DFT results

According to MVS, a neutral N interstitial in RuGa2Al6 (P31m) (27-atom cell) has an average DOS within approximately ±0.4 eV of the Fermi level of 0.235 states/eV per atom. At the rev-vdW-DF2 level, Pt2B (P63/mmc) shows an average DOS within approximately ±0.4 eV of the Fermi level of 0.494 states/eV per atom. According to r2SCAN, Va_{Al}[0] in EuGa2Al2 (I4/mmm) (periodic cell with 25 atoms) has an average DOS within approximately ±0.4 eV of the Fermi level of 0.900 states/eV per atom, an electron spin polarization in an energy window around EF of 73.57 %, a total magnetization of the cell of 34.77 Bohr magnetons and a largest on-site spin moment of 6.502 Bohr magnetons. According to PBEsol, Sb_{Sn} (7-fold site) in Co3Sn7 (Im-3m) (1 out of 28) has an average DOS within approximately ±0.4 eV of the Fermi level of 0.485 states/eV per atom. At the OFR2 level, B_{P} in BaPdP (P213) (1 out of 16) shows an average DOS within approximately ±0.4 eV of the Fermi level of 0.428 states/eV per atom. At the HISS level, a neutral Hf vacancy in HfTi5C3 (C2/m) (36-atom cell) shows an average DOS within approximately ±0.4 eV of the Fermi level of 0.433 states/eV per atom. According to optB88-vdW, WCr2 (Fd-3m) has an average DOS within approximately ±0.4 eV of the Fermi level of 1.284 states/eV per atom. At the PBEsol+D3(BJ) level, a neutral N interstitial in Cu8In3Sn (Cm) (36-atom cell) shows an average DOS within approximately ±0.4 eV of the Fermi level of 0.264 states/eV per atom.